DFT results

Q: What does DFT-HSE06 give for NpTaO6 [C2/m]?
A: The theoretical least direct gap is 2.67 eV, the theoretical band gap with spin-orbit coupling is 2.21 eV and the theoretical least direct gap with spin-orbit coupling is 2.38 eV.

Q: What does r2SCAN+rVV10 give for AlTe [C2/m]?
A: The theoretical least direct gap is 1.59 eV and the theoretical band gap with spin-orbit coupling is 1.14 eV.